{"compound": "zinc-blende aluminum arsenide", "space_group": "F-43m, no. 216", "system": "neutral missing Al atom, 54-atom simulation cell", "method": "GGA-PBE", "mean outward shift of the defect site's first shell of neighbours [Å]": -0.080, "largest shift of a host atom [Å]": 0.080}
{"compound": "HfTi2Si3C6", "space_group": "P31m, no. 157", "system": "neutral missing Ti atom, 36-atom simulation cell", "method": "r²SCAN", "mean outward shift of the defect site's first shell of neighbours [Å]": -0.008, "largest shift of a host atom [Å]": 0.240}
{"compound": "ordered In0.5Ga0.5P0.5Sb0.5", "space_group": "R3m, no. 160", "system": "neutral P antisite on the Sb site, 28-atom simulation cell", "method": "GGA-PBE", "mean outward shift of the defect site's first shell of neighbours [Å]": -0.208, "largest shift of a host atom [Å]": 0.218}
{"compound": "PtBiTe", "space_group": "P213, no. 198", "system": "neutral Te antisite on the Bi site, 24-atom simulation cell", "method": "r²SCAN", "mean outward shift of the defect site's first shell of neighbours [Å]": -0.040, "largest shift of a host atom [Å]": 0.060}
{"compound": "Bi3SbTe6", "space_group": "Cm, no. 8", "system": "neutral Bi antisite on the Te site (site 4 of 6), 30-atom simulation cell", "method": "PBE+D3(BJ)", "mean outward shift of the defect site's first shell of neighbours [Å]": -0.065, "largest shift of a host atom [Å]": 0.072}
{"compound": "HfSn2GeO8", "space_group": "Immm, no. 71", "system": "neutral missing O atom (next to 1 Hf and 2 Sn), 24-atom simulation cell", "method": "GGA-PBEsol", "mean outward shift of the defect site's first shell of neighbours [Å]": -0.086, "largest shift of a host atom [Å]": 0.168}
{"compound": "dinickel phosphide (Ni2P)", "space_group": "P31m, no. 157", "system": "neutral missing Ni atom (4-fold site), 27-atom simulation cell", "method": "GGA-PBE", "mean outward shift of the defect site's first shell of neighbours [Å]": -0.076, "largest shift of a host atom [Å]": 0.153}
{"compound": "molybdenite (molybdenum disulphide)", "space_group": "P63/mmc, no. 194", "system": "neutral S antisite on the Mo site, 24-atom simulation cell", "method": "PBE+D3(BJ)", "mean outward shift of the defect site's first shell of neighbours [Å]": 0.018, "largest shift of a host atom [Å]": 0.053}
{"compound": "ordered Cs0.5K0.5F", "space_group": "P4/mmm, no. 123", "system": "neutral missing K atom, 32-atom simulation cell", "method": "GGA-PBEsol", "mean outward shift of the defect site's first shell of neighbours [Å]": 0.314, "largest shift of a host atom [Å]": 0.331}
{"compound": "Sb4Te5Se", "space_group": "P1", "system": "neutral Se-on-Sb antisite (site 2 of 4), 30-atom cell", "method": "PBE+D3(BJ)", "mean outward shift of the defect site's first shell of neighbours [Å]": 0.052, "largest shift of a host atom [Å]": 0.390}
{"compound": "ordered Zr2In0.5Al0.5N", "space_group": "P-6m2, no. 187", "system": "neutral missing In atom, 32-atom supercell at -2% (0001) epitaxial strain", "method": "GGA-PBEsol", "mean outward shift of the defect site's first shell of neighbours [Å]": -0.009, "largest shift of a host atom [Å]": 0.036}
{"compound": "rutile titanium dioxide", "space_group": "P42/mnm, no. 136", "system": "neutral missing Ti atom, 48-atom simulation cell", "method": "GGA-PBE", "mean outward shift of the defect site's first shell of neighbours [Å]": 0.199, "largest shift of a host atom [Å]": 0.436}